Calculated properties

[r2SCAN + T-matrix] 4H-SiC, C-site F (FC), 4H structure, F displaced from the hexagonal carbon site on relaxation, defect charge -1 (remark: not checked against measurements; the defect's scattering is probably a little low; a charged defect's resonance can depend on the cell's size): lowest resonant phonon-scattering frequency, sharp or broad, from the scattering phase shifts = 4.7 THz